We ran r²SCAN+rVV10 on KTcN2 in P4_12_12, No. 92 and found that its D_calc is 3.94 g/cm³, its formation energy ΔEcp relative to the most competing phases is 2 meV/atom, its cohesive energy per atom is 4.61 eV/atom and its DOS(EF) is 0.40 per eV per atom.
We ran DFT-r2SCAN on GdRhC6 in P-3m1, No. 164 and found that its D_calc is 5.60 g/cm³, its formation energy ΔEcp relative to the most competing phases is 152 meV/atom, its cohesive energy per atom is 6.94 eV/atom and its DOS(EF) is 0.35 per eV per atom.